{"formula": "gaseous SiS", "case": "name: silicon monosulfide", "xc": "G0W0@ωB97X-D3(BJ)//ωB97X-D3(BJ)", "remark": "not checked against measurements", "IE of occupied level 3, numbered from the top with degenerate levels merged [eV]": 21.9}